DFT results

rutile-type IrO2 was studied in PBEsol, where its enthalpy of formation equals -0.88 eV/atom. In the lab, it shows a formation enthalpy of -58 kcal/mol (298 K).
Rb2KAg3Sb2 in R-3m was studied in PBEsol, where its enthalpy of formation equals -0.29 eV/atom.
Sr2AgMg in P21/m was studied in r2SCAN, where its enthalpy of formation equals -0.14 eV/atom.
Within LDA, KLiNb2Se6 in R3 is found to have an enthalpy of formation of -0.89 eV/atom.
Zr6ZnBi2 in P-62m was studied in LDA (remark: doubtful: it includes the strain energy of another functional's geometry), where its enthalpy of formation equals -0.35 eV/atom.
Hg3STe2 in Imm2 was studied in LAK, where its enthalpy of formation equals -0.03 eV/atom.
Within RPA@r²SCAN, IrSn in R-3m is found to have an enthalpy of formation of 0.02 eV/atom.
Within r2SCAN, NaCrO2 in C2/m (remark: doubtful: it includes the strain energy of another functional's geometry) is found to have an enthalpy of formation of -2.31 eV/atom. In experiments on NaCrO2 (hexagonal, R-3m), the formation enthalpy is -876.5 kJ/mol (298 K).
AgAlSiS4 in I-4 was studied in RPA@r²SCAN, where its enthalpy of formation equals -0.95 eV/atom.
Ti3NbCoAl5 in P4mm was studied in r2SCAN, where its enthalpy of formation equals -0.46 eV/atom.
Al6MoO12 in R-3 was studied in HSE06, where its enthalpy of formation equals -2.73 eV/atom.
Within BLYP, Ca2Ag in I4/mcm (remark: doubtful: it includes the strain energy of another functional's geometry) is found to have an enthalpy of formation of -0.35 eV/atom.
Within PBEsol, PbSnZn2Te4 in R3m is found to have an enthalpy of formation of -0.23 eV/atom.
Within N12, Cd3SiO in Imma (remark: doubtful: it includes the strain energy of another functional's geometry) is found to have an enthalpy of formation of -0.07 eV/atom.
Ba3TaTi2O9 in P-3m1 was studied in HSE06 (remark: doubtful: it includes the strain energy of another functional's geometry), where its enthalpy of formation equals -3.21 eV/atom.
Zr4GeCdC2 in P-6m2 was studied in rSCAN (remark: doubtful: it includes the strain energy of another functional's geometry), where its enthalpy of formation equals -0.82 eV/atom.
Within HSE06, Mg2CuAlS4 in I-42m is found to have an enthalpy of formation of -1.25 eV/atom.
Within RPA@r²SCAN, Sr2Ti3O8 in C2/m is found to have an enthalpy of formation of -3.30 eV/atom.
K5Br4I in C2/m was studied in r2SCAN, where its enthalpy of formation equals -2.02 eV/atom.
Within PBEsol, IrAu3 in Pm-3m is found to have an enthalpy of formation of 0.38 eV/atom.
MoIrSi in P-62m was studied in MACE-MPA-0 (machine-learned potential), where its enthalpy of formation equals -0.47 eV/atom.
Co2Ni2GeSi in P4mm was studied in PBEsol, where its enthalpy of formation equals -0.31 eV/atom.
Within LDA, Hf4NiPd7Pb4 in P-43m (remark: doubtful: it includes the strain energy of another functional's geometry) is found to have an enthalpy of formation of -0.45 eV/atom.
Within SG4, Y3Pd2Mg in P4/mmm is found to have an enthalpy of formation of -0.58 eV/atom.
In3Sn5 in Pmmm was studied in MS-PBEl (remark: doubtful: it includes the strain energy of another functional's geometry), where its enthalpy of formation equals 0.02 eV/atom.
C2H6Zn in P21/c was studied in vdW-DF3-opt2, where its enthalpy of formation equals -0.04 eV/atom.
V2CrIr9 in P4/mmm was studied in HSE06, where its enthalpy of formation equals -0.46 eV/atom.
SrMnNiGe2 in F222 (F222 site ordering) was studied in HSE06 (remark: doubtful: it includes the strain energy of another functional's geometry), where its enthalpy of formation equals -0.42 eV/atom.
Within r2SCAN, PtNiAl2 in Fm-3m is found to have an enthalpy of formation of -0.87 eV/atom.
Within MACE-MPA-0 (machine-learned potential), HfSiGe2O8 in P-1 (P-1 atomic arrangement with 50% mixed pairs) is found to have an enthalpy of formation of -2.44 eV/atom.
La2FeO4 in I4/mmm was studied in rMS-RPBEl, where its enthalpy of formation equals -2.55 eV/atom.
UCu5 in F-43m was studied in r²SCAN-L, where its enthalpy of formation equals 0.11 eV/atom.